DFT results

| compound | experiment | functional | elastic tensor component C12 [GPa] | elastic tensor component C13 [GPa] | elastic tensor component C33 [GPa] | elastic tensor component C44 [GPa] | largest atomic spin magnetic moment [μB] | Poisson's ratio (Hill) |
|---|---|---|---|---|---|---|---|---|
| hexagonal close-packed nickel | Ni (Fm-3m): Poisson's ratio 0.306 (293 K); Ni (fcc, Fm-3m): ordered moment 0.6 μB (for Ni, 0 K, neutron diffraction) | PBE | 143.3 | 122.7 | 336.3 | 56.19 | 0.624 | 0.325 |